Calculated properties

[optB88-vdW on rev-vdW-DF2 geometries] bare Cu(111), ordered monolayer of the thiol C7H8S (R-SH → RS* + ½ H2, R = benzyl), 4.55 molecules per nm², 2 per cell (remark: this kind of calculation missed its lab check; without the metal adatoms that real thiolates bind; such changes were mostly too negative; noisy by about 0.05 eV): ΔWF upon coating = -1.10 eV